DFT results

monoclinic ZrO2 (P21/c), palladium replacing zirconium (Pd_Zr), charge -3, spin 1/2, about C1 symmetry, nucleus: O with 2 Zr at 1.95 to 2.06 Å and 1 Pd at 2.09 Å, 2.09 Å from the atom with the most spin; HSE06; p-orbital spin population in the atom's PAW sphere: 0.027 electrons